formula & system & method & remark & surface stress along the 5.24 Å cell edge (tensile positive) [N/m] & surface stress τ transverse to the 5.24 Å unit-cell edge (τ > 0 tensile) [N/m] & shear surface stress abs(f$_{12}$) (axis 1 along the 5.24 Å lattice vector) [N/m] \\
\hline
antipolar Pbca Hf$_{0.5}$Zr$_{0.5}$O$_{2}$ (201) slab in vacuum (8 cation layers) & clean slab, Hf and Zr on alternating planes, indexed to a 10.0 × 5.2 × 5.1 Å bulk cell & r²SCAN+rVV10 & not checked against measurements & -1.01 & 7.42 & 0.00 \\